{"formula": "4H-silicon carbide", "case": "B_Si-Be_Si, 4H polytype, charge -1, on the Si site with 4 C at 1.89 to 1.90 Å, atom: Be with 3 C at 1.80 Å, part of the defect", "xc": "HSE06 ΔSCF on r²SCAN geometries", "remark": "such values missed their lab check, which had only other elements", "Be 1s core-level binding energy shift relative to substitutional Be on the Si site in charge state -2 [eV]": 1.10}